Within r2SCAN, CaYSiBO6 in Cm is found to have a ρ_calc of 3.63 g/cc, an energy above the lowest-energy combination of other phases of 41 meV atom⁻¹ and an energy of cohesion of 6.70 eV per atom. Within r2SCAN, Tl10Sr9O14 in C2/m, #12 is found to have a calculated electronic band gap of 2.32 eV.